Calculated properties

SrMg3Pd [P4/mbm] was studied in r2SCAN, where its share of sunlight that a flat surface absorbs equals 20 %, its plasmonic quality −ε1/ε2 at 633 nm equals 2.41, its reflectance at 633 nm equals 83 %, its transmittance of daylight through a film 10 nm thick equals 49 %, its contrast of the reflectance between polarisations at 633 nm equals 7 points and its ratio of the second-greatest to the greatest of the three principal plasma energies equals 0.64.
Ag4O [P-43m] was studied in phonons alone in PBEsol, at 300 K, where its mean free path of electrons at 300 K equals 20.4 nm.